DFT results

* BeNa$_2$GeO$_4$ in I$\bar{4}$, on the lattice of BeAg2GeO4: SevenNet-0 (machine-learned potential) single-crystal elastic constant C44 58.61 GPa, ν (Hill average) 0.260, longitudinal acoustic velocity (polycrystalline average) 6.166 km s⁻¹, polycrystalline shear wave velocity 3.514 km s⁻¹, Debye temperature Θ$_D$ from the average sound velocity 505.0 K
* WO$_2$ in Fm$\bar{3}$m: rev-vdW-DF2 enthalpy of formation -1.6 eV/atom [expt.: WO2 (P21/c): formation enthalpy = -590.1 kJ/mol]
* In$_7$GaP$_2$As$_6$ in Pmm2: DFT (r2SCAN) m$_e$* 0.02 m0
* Ti$_2$W$_2$CoAl$_7$ in Imm2: SevenNet-l3i5 (machine-learned potential) lowest optical phonon frequency at Γ (imaginary shown as negative) 70.84 cm^-1